Computed values

formula  symmetry  case  functional  remark  result
monoclinic CaSi2O5  -  -  DFT (PBEsol)  -  shear modulus (Hill average) 70.11 GPa; Young's modulus (Hill average) 185.0 GPa; Poisson's ratio (Hill average) 0.319; longitudinal speed of sound in a polycrystal 8.538 km/s; transverse speed of sound in a polycrystal 4.398 km/s
Mg2Ta2O7  C2/m, #12  -  HSE06 hybrid DFT  -  computed smallest direct gap 5.717 eV; hole mass (harmonic mean over directions) 1.530 m_e
Sc2MnC2  C2/m, #12  -  r2SCAN meta-GGA  -  formation energy -0.49 eV/atom
Sn2PtS3Se3  P3m1, #156  -0.8% biaxial strain in the (0001) plane  r2SCAN+D3(BJ)  -  computed smallest direct gap 1.440 eV
Fe4CoNi15  P4/mmm, #123  -1% uniaxial strain along [110]  DFT (PBEsol)  -  magnetic moment 1.13 μB/atom
SrInAlF6  P312, #149  on the lattice of CaInAlF6  r2SCAN meta-GGA  -  elastic constant C11 68.49 GPa; elastic constant C12 81.30 GPa; elastic constant C13 35.97 GPa; elastic constant C33 36.57 GPa; elastic constant C44 10.43 GPa
Co3PdGe4  C2/m, #12  -  r2SCAN meta-GGA  -  formation energy -0.09 eV/atom
TaMnPt2  I4/mmm, #139  -  DFT-LDA  -  formation energy -0.51 eV/atom
BaLu2O4  Fd-3m, #227  -  DFT (PBEsol)  -  volume 16.5 Å³/atom
MnPtNi2  P4/mmm, #123  at 2.5 GPa  HSE06 hybrid DFT  -  magnetic moment 1.55 μB/atom
Ta2NbSiC4  P3m1, #156  -  PET-OMAD-S (machine-learned potential)  without LO-TO splitting  highest zone-center phonon 728 cm-1
L21 MnCo2Al  -  -  PBEsol+DMFT  -  largest lasting moment of a d shell in the paramagnet 3.237 μB; largest instantaneous moment of a d shell 3.460 μB